Compound & System & Functional & Remark & Packing density with the lowest energy per molecule (out of 2.39, 2.98 and 3.98) [molecules/nm²] \\
\hline
bare w-ZnO(10$\bar{1}$0) & ordered monolayer of the sulfonic acid C8H18O3S (R-SO3H → RSO3* + H*, R = octyl, H* on a surface anion) & r2SCAN+rVV10 on rev-vdW-DF2 geometries & this kind of calculation missed its lab check & 2.98 \\